{"formula": "hexagonal GaN", "case": "cadmium at the gallium position complexed with magnesium at the gallium position, charge -1, spin 1/2, about Cs symmetry, nucleus: Ga with 4 N at 1.92 to 1.97 Å, 4.43 Å from the atom with the most spin, mean of 2 alike", "xc": "HSE06", "e²qQ/h for ⁶⁹Ga [MHz]": -10.1, "η": 0.33, "local spin population from Voronoi analysis [electrons]": 0.001, "integrated p spin density inside the atomic PAW sphere [electrons]": 0.001, "Nd↑ − Nd↓ in the atom's PAW sphere [electrons]": 0.001}